Computed values

When a W dopant on an Al site in sapphire (aluminum oxide) (μ_tot(q = +3) = 0 μB, μ_tot(q = +2) = 1 μB) is calculated with DD-r2SCAN (remark: a lower state was found; such values missed their lab check), the vertical photoluminescence energy for electron capture at charge +3 is 5.74 eV, the vertical electron photoionization energy of the defect in charge state +2 is 8.37 eV, the photon energy of vertical emission on hole capture at charge +2, if radiative is 1.78 eV and the vertical optical transition energy for hole ionization at q = +3 is 4.41 eV.
We ran r2SCAN on an extra Ag atom in amorphous Si4O5N2 (charge -1, Fermi level at mid-gap, mean over cells' lowest sites) (remark: not checked against measurements; a learned potential made the glass) and found that its solution energy relative to bulk Ag is 2.16 eV and its insertion energy relative to an isolated Ag atom is -0.71 eV.
We ran RPBE on V at the coincidence interface of Ru(0001) with β-Si₃N₄(0001) (Γ = 1/1.58 atoms/nm², 25:3 interface supercell, twisted by 30°, Si₃N₄ lattice strained 2.6% and 2.6%) (remark: the same calculation in r2SCAN missed its lab check; an idealized interface, with no sites tried inside the Si3N4; the fracture surfaces are metastable) and found that its Rice-Wang change in cleavage work per impurity atom (negative when embrittling), impurity left on the Ru side of the cleaved interface is 0.06 eV.
We ran r2SCAN on a C dangling bond (backed by three Si) with added OH near the interface of Al2O3 on 4H-SiC(0001) (1.0 Å into the 4H-SiC from interface 2, the C face, (000-1), of 4H-SiC against Al2O3) (remark: one site in one model; the site was built around H, so may be tight; a lower structure may be missing; includes a wider rearrangement of the stack; involves a charge that breaks a bond of the interface's own; its depth differs with its charge; not checked against measurements) and found that its E_b (positive if bound) relative to an isolated OH radical at fixed charge -1 is 3.22 eV and its binding energy (positive if bound) relative to a free OH radical (Fermi level at mid-gap of 4H-SiC) is 4.75 eV.